Formula  Symmetry  System  Functional  Remark  Top optical phonon [cm⁻¹]
K2ScSbTe3S  Pm  +2.4% [001] uniaxial strain, lateral dimensions fixed  r2SCAN meta-GGA  without LO-TO splitting  248
ZrNbVN3  Cm  -  DFT (PBEsol)  without LO-TO splitting  654
Nb3CoAl3Ga2  P-62m  -  MACE-MPA-0 (machine-learned potential)  without LO-TO splitting  340
Au7Ge  Fm-3m  -  HSE06 hybrid DFT  without LO-TO splitting  143
KCdPO4  I-4  -  DFT (PBEsol)  without LO-TO splitting  997
Nb8Ag  I4/mmm  (001)-plane biaxial strain: +1%  r2SCAN meta-GGA  without LO-TO splitting  222
Pb2In2STe4  R3m  -  rVV10  without LO-TO splitting  193
BaAgAl6  P4/mmm  -  DFT (PBEsol)  without LO-TO splitting  376
NaLuTe2  P-3m1  -  PET-OMat-S (machine-learned potential)  without LO-TO splitting  167
CaYIr2Ga  Imm2  +1.5% shear strain between [001] and [100]  DFT (PBEsol)  without LO-TO splitting  234
Cd2Hg2SeTe3  R3m  -  r2SCAN meta-GGA  without LO-TO splitting  177
BSi2P  I-42d  -  PBEsol+D3  without LO-TO splitting  779